DFT results

Hf5 N7 Zr2 in Immm, O on the N site (site 3 of 4), 7.14% O by LDA -> density of states within about 0.4 eV of the Fermi level 0.300 states/eV per atom
TiV3O8 in P2/m by PW91 -> density of states within about 0.4 eV of the Fermi level 0.449 states/eV per atom, spin polarisation near the Fermi level 86.91 %, largest spin moment on one atom 1.119 μB
GeSb2Te4 in R-3m by LDA -> density of states within about 0.4 eV of the Fermi level 0.427 states/eV per atom
Ba5Al5Pb in P-6m2, Ga substituting for Al (3-fold site), 1 in 15 by r²SCAN -> density of states within about 0.4 eV of the Fermi level 0.411 states/eV per atom
Ag1 Co1 Cu1 in P3m1 by GGA-PBEsol (remark: not the ground state) -> density of states within about 0.4 eV of the Fermi level 0.858 states/eV per atom, spin polarisation near the Fermi level -63.06 %, largest spin moment on one atom 1.677 μB
Co3 Ru1 Si4 in R3, Al on the Si site (next to 6 Co, 1 Ru and 6 Si), 6.25% Al by GGA-PBEsol (remark: doubtful) -> density of states within about 0.4 eV of the Fermi level 0.552 states/eV per atom, spin polarisation near the Fermi level -22.64 %
Pt1 Ru1 in P-6m2, neutral N interstitial, 36-atom cell by r²SCAN -> density of states within about 0.4 eV of the Fermi level 1.233 states/eV per atom
Si6 Ti6 V3 W1 in P312 by r²SCAN (remark: doubtful: the average over energy may be far from the value at the Fermi level itself, and can even change the other way) -> density of states within about 0.4 eV of the Fermi level 0.626 states/eV per atom
NbMoS4 in Pmma by PBE+D2 (remark: doubtful) -> density of states within about 0.4 eV of the Fermi level 0.451 states/eV per atom
InAl2BSb4 in R3m, Si substituting for B, 1 in 4 by r²SCAN -> density of states within about 0.4 eV of the Fermi level 0.093 states/eV per atom
Pd1 Zn3 in P-6m2 by r²SCAN -> density of states within about 0.4 eV of the Fermi level 0.347 states/eV per atom
B20 PtAl in P213, Ga substituting for Al, 6.25% Ga by GGA-PBE (remark: doubtful) -> density of states within about 0.4 eV of the Fermi level 0.181 states/eV per atom
Se4 Sn1 Ti1 in P2/m, P on the Se site (next to 1 Sn and 2 Ti), 1 in 16 by PBE+D3(BJ) -> density of states within about 0.4 eV of the Fermi level 0.332 states/eV per atom
TaMoN2 in Pmm2, neutral O interstitial, 32-atom cell by LDA -> density of states within about 0.4 eV of the Fermi level 0.392 states/eV per atom
selenium monosulfide in P4/mmm by r²SCAN+rVV10 -> density of states within about 0.4 eV of the Fermi level 0.497 states/eV per atom
Ag1 Cu2 in P-3m1, Cd on the Ag site, 1 in 9 by WC (remark: doubtful) -> density of states within about 0.4 eV of the Fermi level 0.309 states/eV per atom
ordered GaSb0.75P0.25 in P-43m, Te on the Sb site, 8.33% Te by LDA (remark: doubtful) -> density of states within about 0.4 eV of the Fermi level 0.127 states/eV per atom
ordered Hf0.25Zr0.25Ti0.5Se2 in P2/m, As on the Se site (site 3 of 4), 1 in 16 by r²SCAN+rVV10 -> density of states within about 0.4 eV of the Fermi level 0.251 states/eV per atom
As1 Ca3 Hg3 P2 in P-62m by r²SCAN -> density of states within about 0.4 eV of the Fermi level 0.353 states/eV per atom
Ba1 Bi1 Hf1 Sb1 in R3m by r²SCAN+rVV10 -> density of states within about 0.4 eV of the Fermi level 0.225 states/eV per atom
Mo1 Si1 in P213, Bi on the Si site, 6.25% Bi by GGA-PBEsol -> density of states within about 0.4 eV of the Fermi level 0.645 states/eV per atom
Hf5 N7 Ti1 Zr1 in Cm by r²SCAN -> density of states within about 0.4 eV of the Fermi level 0.317 states/eV per atom
C3 Ge3 Si2 in P3m1, neutral vacancy on the C sublattice (site 1 of 3), 32-atom cell by GFN1-xTB (tight binding) -> density of states within about 0.4 eV of the Fermi level 0.170 states/eV per atom
Se4 Ta1 W1 in P-6m2, As on the Se site (next to 3 W), 1 in 16 by vdW-DF2 (remark: doubtful) -> density of states within about 0.4 eV of the Fermi level 0.501 states/eV per atom
Ti2SiGe in Pmmm, neutral Ge-on-Ti antisite (site 2 of 2), 32-atom cell by GGA-PBE -> density of states within about 0.4 eV of the Fermi level 0.639 states/eV per atom
ordered Sn0.5Ge0.5 in F-43m, Al on the Sn site, 12.5% Al by PBE+D3(BJ) (remark: doubtful) -> density of states within about 0.4 eV of the Fermi level 0.173 states/eV per atom
Pd5 Sr1 in P6/mmm by LDA -> density of states within about 0.4 eV of the Fermi level 0.811 states/eV per atom
Hf3 S1 Se2 Te3 in P3m1, neutral vacancy on the Se sublattice (site 1 of 2), 36-atom cell by r²SCAN+D3(BJ) -> density of states within about 0.4 eV of the Fermi level 0.278 states/eV per atom
Hf1 Mo1 Si6 Ta1 in P2, W on the Ta site, 1 in 4 by GGA-PBE -> density of states within about 0.4 eV of the Fermi level 0.279 states/eV per atom
Al3 Ni1 Pt1 Ti1 in Amm2, Mg on the Ti site, 25% Mg by GGA-PBE -> density of states within about 0.4 eV of the Fermi level 0.518 states/eV per atom
Ta2NbN3 in Amm2, Cl substituting for N (next to 2 Nb and 4 Ta), 1 in 15 by r²SCAN -> density of states within about 0.4 eV of the Fermi level 0.189 states/eV per atom
rock-salt cadmium telluride in Fm-3m by PBE+D3(BJ) -> density of states within about 0.4 eV of the Fermi level 0.367 states/eV per atom